First-principles data

TPSS predicts that hexagonal lithium disulfide (#194) (+3% equibiaxial strain in (0001)) has an effective mass of electrons of 0.59 m0.

PET-MAD-S 1.6 (machine-learned potential) gives orthorhombic GeCPb6 (#35) (remark: without LO-TO splitting) a highest phonon wavenumber at q = 0 (without LO–TO splitting) of 685 cm^-1.

GGA-PBEsol predicts that tetragonal LiSmS2 (#123) has an average volume per atom of 21 A^3/atom.

HSE06 hybrid DFT gives ReO3-type tungsten trioxide (20 GPa) (remark: doubtful) an effective mass of electrons of 0.26 m0. As measured, WO3 (P21/c) at ambient pressure has an electron mass of 0.9 m_e (298 K, approximate value).